[r2SCAN with HSE06 band edges] wolframite-type MgMoO4 in P2/c, Mg vacancy (remark: further charges may be stable): N_unpaired (q = +4) = 0.00, N_unpaired (q = +3) = 1, N_unpaired (q = +2) = 2, N_unpaired (q = -2) = 0.00
[r2SCAN+rVV10 with HSE06 band edges] ZrCu2Te3 in C2/m, No. 12, Cu-on-Zr antisite defect (remark: further charges may be stable): N_unpaired (q = -2) = 1
[r2SCAN with HSE06 band edges] InTaP2O12S in Cc, No. 9, substitutional Mg on the In site (remark: further charges may be stable): N_unpaired (q = 0) = 1, N_unpaired (q = -1) = 0.00
[r2SCAN+rVV10 with HSE06 band edges] CdAg2SiTeSe3 in Cm, No. 8, substitutional Ni on the Cd site: N_unpaired (q = 0) = 2, N_unpaired (q = -1) = 1
[r2SCAN with HSE06 band edges] brannerite-type V2ZnO6, substitutional Mo on the vanadium site (remark: further charges may be stable): N_unpaired (q = +1) = 0.00, N_unpaired (q = 0) = 1
[r2SCAN with HSE06 band edges] zircon-type YAsO4, interstitial As: N_unpaired (q = +5) = 0.00, N_unpaired (q = +3) = 0.00, N_unpaired (q = +2) = 1, N_unpaired (q = +1) = 0.00, N_unpaired (q = 0) = 1, N_unpaired (q = -1) = 0.00
[r2SCAN with HSE06 band edges] ilmenite-type TiMgO3, interstitial O (remark: further charges may be stable): N_unpaired (q = +4) = 0.00, N_unpaired (q = +3) = 1, N_unpaired (q = +1) = 1, N_unpaired (q = 0) = 0.00, N_unpaired (q = -2) = 0.00
[r2SCAN with HSE06 band edges] monoclinic Ga2Se3, substitutional Br on the Se site, Wyckoff site 4a, x = 0.13, y = 0.41, z = 0.36: N_unpaired (q = +1) = 0.00, N_unpaired (q = 0) = 1, N_unpaired (q = -1) = 0.00
[r2SCAN with HSE06 band edges] Al2Ag2Se3S in C2, No. 5, substitutional N on the Se site, on the 4c site with fractional coordinates (0.25, 0.73, 0.72) (remark: further charges may be stable): N_unpaired (q = 0) = 1, N_unpaired (q = -1) = 0.00
[r2SCAN with HSE06 band edges] AlF3 in Cmcm, No. 63, H at an interstitial site: N_unpaired (q = +1) = 0.00, N_unpaired (q = 0) = 1, N_unpaired (q = -1) = 0.00
[r2SCAN with HSE06 band edges] Sr6CaZrB6O18 in R-3, No. 148, missing Zr atom: N_unpaired (q = -3) = 1, N_unpaired (q = -4) = 0.00
[r2SCAN with HSE06 band edges] Rb2Li14Pb3O14 in Immm, Ba on Rb's site (remark: further charges may be stable): N_unpaired (q = +1) = 0.00, N_unpaired (q = 0) = 1
[r2SCAN with HSE06 band edges] columbite-type V2MgO6, substitutional Mo on the vanadium site (remark: further charges may be stable): N_unpaired (q = +1) = 0.00, N_unpaired (q = 0) = 1
[r2SCAN+rVV10 with HSE06 band edges] Cs2Te3 in Cmc21, No. 36, substitutional Br on the Te site, site multiplicity 8, Wyckoff letter b, coordinates 0.25, 0.33, 0.85: N_unpaired (q = +1) = 0.00, N_unpaired (q = 0) = 1, N_unpaired (q = -1) = 0.00
[r2SCAN with HSE06 band edges] AlBa3F9 in Pnma, No. 62, substitutional S on the F site, on the 4c site with fractional coordinates (0.36, 0.25, 0.65) (remark: further charges may be stable): N_unpaired (q = +3) = 0.00, N_unpaired (q = +1) = 0.00, N_unpaired (q = 0) = 1, N_unpaired (q = -1) = 0.00
[r2SCAN with HSE06 band edges] UBa2Na2O2S4 in P-1, No. 2, S-on-O antisite defect: N_unpaired (q = +2) = 0.00, N_unpaired (q = +1) = 1, N_unpaired (q = 0) = 0.00